Calculated properties

Calculations on a ZrTi<sub>2</sub>WN<sub>2</sub>(010) slab [No. 38] (d<sub>slab</sub> = 3.5 Å) with r2SCAN meta-GGA yield a computed band gap of 0.00 eV.

Calculations on scandium incorporated on the tantalum sublattice in Ta<sub>2</sub>AlC MAX phase (1 of 16 replaced) with GGA-PBEsol yield a density of states N(E) averaged over approximately E<sub>F</sub> ± 0.4 eV of 0.302 states/eV per atom.

Calculations on a neutral zirconium vacancy defect (site 2 of 3) in Zr<sub>10</sub>Ga<sub>6</sub>C [No. 162] (34-site supercell, all Δμ = 0 relative to the elemental phases) with r²SCAN+SOC (remark: doubtful: it includes the strain energy of another functional's geometry) yield a formation enthalpy of 2.59 eV.

With rev-vdW-DF2, we obtain for a sheet of 1T-chromium ditelluride (2 ML) a work function of 5.26 eV.